Simulation summary

PBE gives a neutral N interstitial in In in I4/mmm (27-atom cell) a maximum atomic displacement in the host lattice of 0.122 angstrom.

PBEsol predicts that the MoCoSi(1 1 0) surface in F-43m (9.7 Å film) has a calculated band gap of 0.00 eV.

r2SCAN predicts that Pb at the Al position in Ga4Al2P5N in C2 (1 in 6) has a cell parameter a of 5.349 angstrom, a lattice parameter b of 15.87 angstrom, a c of 5.341 angstrom, an avg. dopant–NN distance of 2.459 angstrom and a lattice volume change on a per-atom basis of 2.645 %.

PBEsol predicts that the TaMo(1 0 0) surface in Cmmm (11.2 Å film) has a mean nearest-neighbor separation of 2.680 angstrom, a film thickness (nucleus to nucleus) of 9.476 angstrom and a shortest interatomic distance of 2.611 angstrom.